First-principles data

- HfAl (space group Cmcm), Al interstitial, most favourable hollow-site position identified, excluding dumbbell configurations: r²SCAN + dilute-defect thermodynamics with r²SCAN vibrations (remark: not checked against measurements) log10 c$_{eq}$ (per lattice site) at 400 °C, stoichiometric composition -23.4, log₁₀ of the thermal-equilibrium defect concentration per lattice site at 400 °C for an 0.2 at.% Al excess -19.9, log₁₀ of the thermal-equilibrium defect concentration per lattice site at 400 °C for an 0.2 at.% Hf excess -26.8
- Al2Ti (space group Cmmm), Al vacancy, site of multiplicity 4 and symmetry m2m, with the a axis shorter than b: PBEsol + dilute-defect thermodynamics with r²SCAN vibrations (remark: the same calculation in r2SCAN missed its lab check on diffusion in compounds) log10 c$_{eq}$ (per lattice site) at 400 °C, stoichiometric composition -17.0, log₁₀ of the thermal-equilibrium defect concentration per lattice site at 400 °C for an 0.2 at.% Al excess -18.8, log₁₀ of the thermal-equilibrium defect concentration per lattice site at 400 °C for an 0.2 at.% Ti excess -15.2
- TiSi$_{2}$ (space group Cmcm), Ti-on-Si antisite defect, Wyckoff multiplicity 4, site symmetry m2m, lowest such form found: PBEsol + dilute-defect thermodynamics with r²SCAN vibrations (remark: not checked against measurements) log10 c$_{eq}$ (per lattice site) at 400 °C, stoichiometric composition -15.4, log₁₀ of the thermal-equilibrium defect concentration per lattice site at 400 °C for an 0.2 at.% Si excess -23.5, log₁₀ of the thermal-equilibrium defect concentration per lattice site at 400 °C for an 0.2 at.% Ti excess -2.7
- ZrSi$_{2}$ (space group Cmcm), Si interstitial, most favourable hollow-site position identified, excluding dumbbell configurations: PBEsol + dilute-defect thermodynamics with r²SCAN vibrations (remark: not checked against measurements) log10 c$_{eq}$ (per lattice site) at 400 °C, stoichiometric composition -20.2, log₁₀ of the thermal-equilibrium defect concentration per lattice site at 400 °C for an 0.2 at.% Si excess -17.0, log₁₀ of the thermal-equilibrium defect concentration per lattice site at 400 °C for an 0.2 at.% Zr excess -27.1
- Ni$_{2}$Si (space group Pnma), Ni interstitial, Ni-Ni dumbbell on the Ni site, approximately along ⟨001⟩: r²SCAN + dilute-defect thermodynamics with r²SCAN vibrations (remark: not checked against measurements) log10 c$_{eq}$ (per lattice site) at 400 °C, stoichiometric composition -22.0, log₁₀ of the thermal-equilibrium defect concentration per lattice site at 400 °C for an 0.2 at.% Ni excess -20.5, log₁₀ of the thermal-equilibrium defect concentration per lattice site at 400 °C for an 0.2 at.% Si excess -26.3
- CoSi (space group P2$_{1}$3), Co vacancy defect: PBEsol + dilute-defect thermodynamics with r²SCAN vibrations (remark: the same calculation in r2SCAN missed its lab check on diffusion in compounds; the vibrations' electronic state is unsure) log10 c$_{eq}$ (per lattice site) at 400 °C, stoichiometric composition -9.5, log₁₀ of the thermal-equilibrium defect concentration per lattice site at 400 °C for an 0.2 at.% Co excess -13.1, log₁₀ of the thermal-equilibrium defect concentration per lattice site at 400 °C for an 0.2 at.% Si excess -2.4
- TaSi$_{2}$ (space group P6$_{2}$22), Ta vacancy defect: RPBE + dilute-defect thermodynamics with r²SCAN vibrations (remark: the same calculation in r2SCAN missed its lab check on diffusion in compounds) log10 c$_{eq}$ (per lattice site) at 400 °C, stoichiometric composition -13.1, log₁₀ of the thermal-equilibrium defect concentration per lattice site at 400 °C for an 0.2 at.% Si excess -2.5, log₁₀ of the thermal-equilibrium defect concentration per lattice site at 400 °C for an 0.2 at.% Ta excess -25.6
- Ru$_{2}$Al$_{3}$ (space group I4/mmm), Ru-on-Al antisite defect, crystallographic site with 2 equivalent positions per conventional cell, site point group 4/mmm (D_4h): r²SCAN + dilute-defect thermodynamics with r²SCAN vibrations (remark: not checked against measurements; uses lower magnetic states in which it wasn't relaxed) log10 c$_{eq}$ (per lattice site) at 400 °C, stoichiometric composition -14.3, log₁₀ of the thermal-equilibrium defect concentration per lattice site at 400 °C for an 0.2 at.% Al excess -25.9, log₁₀ of the thermal-equilibrium defect concentration per lattice site at 400 °C for an 0.2 at.% Ru excess -2.7
- Al$_{5}$W (space group P6$_{3}$22), Al-on-W antisite defect: PBEsol + dilute-defect thermodynamics with r²SCAN vibrations (remark: not checked against measurements) log10 c$_{eq}$ (per lattice site) at 400 °C, stoichiometric composition -10.4, log₁₀ of the thermal-equilibrium defect concentration per lattice site at 400 °C for an 0.2 at.% Al excess -2.7, log₁₀ of the thermal-equilibrium defect concentration per lattice site at 400 °C for an 0.2 at.% W excess -18.5
- Al$_{3}$Sc (space group Pm-3m), Sc-on-Al antisite defect: RPBE + dilute-defect thermodynamics with r²SCAN vibrations (remark: not checked against measurements) log10 c$_{eq}$ (per lattice site) at 400 °C, stoichiometric composition -10.0, log₁₀ of the thermal-equilibrium defect concentration per lattice site at 400 °C for an 0.2 at.% Al excess -17.6, log₁₀ of the thermal-equilibrium defect concentration per lattice site at 400 °C for an 0.2 at.% Sc excess -2.7
- PdAl (space group P2$_{1}$3), Pd-on-Al antisite defect: RPBE + dilute-defect thermodynamics with r²SCAN vibrations (remark: not checked against measurements) log10 c$_{eq}$ (per lattice site) at 400 °C, stoichiometric composition -9.9, log₁₀ of the thermal-equilibrium defect concentration per lattice site at 400 °C for an 0.2 at.% Al excess -17.1, log₁₀ of the thermal-equilibrium defect concentration per lattice site at 400 °C for an 0.2 at.% Pd excess -2.7
- Al3Zr (space group I4/mmm), Zr on Al's site, site of multiplicity 4 and symmetry mmm., D023 structure: r²SCAN + dilute-defect thermodynamics with r²SCAN vibrations (remark: not checked against measurements) log10 c$_{eq}$ (per lattice site) at 400 °C, stoichiometric composition -20.9, log₁₀ of the thermal-equilibrium defect concentration per lattice site at 400 °C for an 0.2 at.% Al excess -32.5, log₁₀ of the thermal-equilibrium defect concentration per lattice site at 400 °C for an 0.2 at.% Zr excess -11.6
- PtAl (space group P2$_{1}$3), Pt-on-Al antisite defect: r²SCAN + dilute-defect thermodynamics with r²SCAN vibrations (remark: not checked against measurements) log10 c$_{eq}$ (per lattice site) at 400 °C, stoichiometric composition -11.3, log₁₀ of the thermal-equilibrium defect concentration per lattice site at 400 °C for an 0.2 at.% Al excess -24.7, log₁₀ of the thermal-equilibrium defect concentration per lattice site at 400 °C for an 0.2 at.% Pt excess -2.7
- Al$_{3}$Y (space group P6$_{3}$/mmc), Al-on-Y antisite defect: RPBE + dilute-defect thermodynamics with r²SCAN vibrations (remark: not checked against measurements) log10 c$_{eq}$ (per lattice site) at 400 °C, stoichiometric composition -10.3, log₁₀ of the thermal-equilibrium defect concentration per lattice site at 400 °C for an 0.2 at.% Al excess -2.7, log₁₀ of the thermal-equilibrium defect concentration per lattice site at 400 °C for an 0.2 at.% Y excess -24.4
- Al$_{8}$Mo$_{3}$ (space group C2/m), Al-on-Mo antisite defect, multiplicity 2, point group 2/m at the site, lattice parameter β of 101 degrees: PBEsol + dilute-defect thermodynamics with r²SCAN vibrations (remark: not checked against measurements) log10 c$_{eq}$ (per lattice site) at 400 °C, stoichiometric composition -20.7, log₁₀ of the thermal-equilibrium defect concentration per lattice site at 400 °C for an 0.2 at.% Al excess -11.0, log₁₀ of the thermal-equilibrium defect concentration per lattice site at 400 °C for an 0.2 at.% Mo excess -30.0
- Mo3Si (space group Pm-3n), Mo on Si's site paired with interstitial Si, lowest such form found: PBEsol + dilute-defect thermodynamics with r²SCAN vibrations (remark: not checked against measurements) log10 c$_{eq}$ (per lattice site) at 400 °C, stoichiometric composition -50.0, log₁₀ of the thermal-equilibrium defect concentration per lattice site at 400 °C for an 0.2 at.% Mo excess -47.7, log₁₀ of the thermal-equilibrium defect concentration per lattice site at 400 °C for an 0.2 at.% Si excess -52.3
- Cu (space group Fm-3m), Cu interstitial, Cu-Cu dumbbell on the Cu site, approximately along ⟨100⟩: RPBE + dilute-defect thermodynamics with r²SCAN vibrations (remark: not checked against measurements) log10 of the equilibrium defect site fraction at 400 °C (per lattice site) -16.6
- ScAl (space group Pm-3m), Sc vacancy defect: PBEsol + dilute-defect thermodynamics with r²SCAN vibrations (remark: the same calculation in r2SCAN missed its lab check on diffusion in compounds) log10 c$_{eq}$ (per lattice site) at 400 °C, stoichiometric composition -6.8, log₁₀ of the thermal-equilibrium defect concentration per lattice site at 400 °C for an 0.2 at.% Al excess -5.0, log₁₀ of the thermal-equilibrium defect concentration per lattice site at 400 °C for an 0.2 at.% Sc excess -8.5
- Rh2Si (space group Pnma), interstitial Si, Si-Si dumbbell on Si's site, lowest such form found: RPBE + dilute-defect thermodynamics with r²SCAN vibrations (remark: not checked against measurements) log10 c$_{eq}$ (per lattice site) at 400 °C, stoichiometric composition -25.7, log₁₀ of the thermal-equilibrium defect concentration per lattice site at 400 °C for an 0.2 at.% Rh excess -30.6, log₁₀ of the thermal-equilibrium defect concentration per lattice site at 400 °C for an 0.2 at.% Si excess -16.4
- NiSi (space group Pnma), Ni vacancy defect: RPBE + dilute-defect thermodynamics with r²SCAN vibrations (remark: the same calculation in r2SCAN missed its lab check on diffusion in compounds) log10 c$_{eq}$ (per lattice site) at 400 °C, stoichiometric composition -8.3, log₁₀ of the thermal-equilibrium defect concentration per lattice site at 400 °C for an 0.2 at.% Ni excess -12.9, log₁₀ of the thermal-equilibrium defect concentration per lattice site at 400 °C for an 0.2 at.% Si excess -3.0
- Zr3Al (space group Pm-3m), Zr on Al's site: RPBE + dilute-defect thermodynamics with r²SCAN vibrations (remark: not checked against measurements) log10 c$_{eq}$ (per lattice site) at 400 °C, stoichiometric composition -5.2, log₁₀ of the thermal-equilibrium defect concentration per lattice site at 400 °C for an 0.2 at.% Al excess -7.6, log₁₀ of the thermal-equilibrium defect concentration per lattice site at 400 °C for an 0.2 at.% Zr excess -2.7
- Ni$_{5}$Al$_{3}$ (space group Cmmm), Ni interstitial, Ni-Ni split interstitial at Ni site, oriented near ⟨001⟩, cell with a < b: r²SCAN + dilute-defect thermodynamics with r²SCAN vibrations (remark: not checked against measurements) log10 c$_{eq}$ (per lattice site) at 400 °C, stoichiometric composition -26.9, log₁₀ of the thermal-equilibrium defect concentration per lattice site at 400 °C for an 0.2 at.% Al excess -27.4, log₁₀ of the thermal-equilibrium defect concentration per lattice site at 400 °C for an 0.2 at.% Ni excess -26.4
- CuAl$_{2}$ (space group I4/mcm), Cu-on-Al antisite defect: RPBE + dilute-defect thermodynamics with r²SCAN vibrations (remark: not checked against measurements) log10 c$_{eq}$ (per lattice site) at 400 °C, stoichiometric composition -4.0, log₁₀ of the thermal-equilibrium defect concentration per lattice site at 400 °C for an 0.2 at.% Al excess -5.2, log₁₀ of the thermal-equilibrium defect concentration per lattice site at 400 °C for an 0.2 at.% Cu excess -2.7
- Al3Ta (space group I4/mmm), Ta on Al's site, site of multiplicity 4 and symmetry -4m2, D022 structure: r²SCAN + dilute-defect thermodynamics with r²SCAN vibrations (remark: not checked against measurements) log10 c$_{eq}$ (per lattice site) at 400 °C, stoichiometric composition -13.1, log₁₀ of the thermal-equilibrium defect concentration per lattice site at 400 °C for an 0.2 at.% Al excess -23.0, log₁₀ of the thermal-equilibrium defect concentration per lattice site at 400 °C for an 0.2 at.% Ta excess -5.7
- Al$_{3}$Li (space group Pm-3m), antisite–interstitial pair (Al_Li + Li_i), most stable of the geometries considered: RPBE + dilute-defect thermodynamics with r²SCAN vibrations (remark: not checked against measurements) log10 c$_{eq}$ (per lattice site) at 400 °C, stoichiometric composition -14.2, log₁₀ of the thermal-equilibrium defect concentration per lattice site at 400 °C for an 0.2 at.% Al excess -14.2, log₁₀ of the thermal-equilibrium defect concentration per lattice site at 400 °C for an 0.2 at.% Li excess -14.2
- Al$_{3}$Ni (space group Pnma), antisite–interstitial pair (Al_Ni + Ni_i), most stable of the geometries considered: r²SCAN + dilute-defect thermodynamics with r²SCAN vibrations (remark: not checked against measurements) log10 c$_{eq}$ (per lattice site) at 400 °C, stoichiometric composition -14.1, log₁₀ of the thermal-equilibrium defect concentration per lattice site at 400 °C for an 0.2 at.% Al excess -12.4, log₁₀ of the thermal-equilibrium defect concentration per lattice site at 400 °C for an 0.2 at.% Ni excess -15.4
- RuSi (space group Pm-3m), Ru-on-Si antisite defect: r²SCAN + dilute-defect thermodynamics with r²SCAN vibrations (remark: not checked against measurements) log10 c$_{eq}$ (per lattice site) at 400 °C, stoichiometric composition -30.5, log₁₀ of the thermal-equilibrium defect concentration per lattice site at 400 °C for an 0.2 at.% Ru excess -29.6, log₁₀ of the thermal-equilibrium defect concentration per lattice site at 400 °C for an 0.2 at.% Si excess -31.4
- TiSi (space group Pnma), Ti interstitial, titanium split-interstitial pair on the titanium sublattice, minimum-energy dumbbell found: r²SCAN + dilute-defect thermodynamics with r²SCAN vibrations (remark: not checked against measurements; uses lower magnetic states in which it wasn't relaxed) log10 c$_{eq}$ (per lattice site) at 400 °C, stoichiometric composition -42.2, log₁₀ of the thermal-equilibrium defect concentration per lattice site at 400 °C for an 0.2 at.% Si excess -53.4, log₁₀ of the thermal-equilibrium defect concentration per lattice site at 400 °C for an 0.2 at.% Ti excess -31.7
- RhAl (space group Pm-3m), Al vacancy defect: PBEsol + dilute-defect thermodynamics with r²SCAN vibrations (remark: the same calculation in r2SCAN missed its lab check on diffusion in compounds) log10 c$_{eq}$ (per lattice site) at 400 °C, stoichiometric composition -8.4, log₁₀ of the thermal-equilibrium defect concentration per lattice site at 400 °C for an 0.2 at.% Al excess -14.4, log₁₀ of the thermal-equilibrium defect concentration per lattice site at 400 °C for an 0.2 at.% Rh excess -2.5
- Zr4Al3 (space group P6/mmm), interstitial Al, Al-Zr dumbbell on Zr's site, oriented about ⟨120⟩: r²SCAN + dilute-defect thermodynamics with r²SCAN vibrations (remark: not checked against measurements; uses lower magnetic states in which it wasn't relaxed) log10 c$_{eq}$ (per lattice site) at 400 °C, stoichiometric composition -29.4, log₁₀ of the thermal-equilibrium defect concentration per lattice site at 400 °C for an 0.2 at.% Al excess -24.7, log₁₀ of the thermal-equilibrium defect concentration per lattice site at 400 °C for an 0.2 at.% Zr excess -34.1
- NiSi$_{2}$ (space group Fm-3m), Ni vacancy defect: PBEsol + dilute-defect thermodynamics with r²SCAN vibrations (remark: the same calculation in r2SCAN missed its lab check on diffusion in compounds; which defect holds an off-stoichiometry is unsure) log10 c$_{eq}$ (per lattice site) at 400 °C, stoichiometric composition -5.6, log₁₀ of the thermal-equilibrium defect concentration per lattice site at 400 °C for an 0.2 at.% Ni excess -7.7, log₁₀ of the thermal-equilibrium defect concentration per lattice site at 400 °C for an 0.2 at.% Si excess -2.6
- Al$_{2}$Ca (space group Fd-3m), antisite–interstitial pair (Ca_Al + Al_i), most stable of the geometries considered: RPBE + dilute-defect thermodynamics with r²SCAN vibrations (remark: not checked against measurements) log10 c$_{eq}$ (per lattice site) at 400 °C, stoichiometric composition -23.2, log₁₀ of the thermal-equilibrium defect concentration per lattice site at 400 °C for an 0.2 at.% Al excess -27.0, log₁₀ of the thermal-equilibrium defect concentration per lattice site at 400 °C for an 0.2 at.% Ca excess -18.4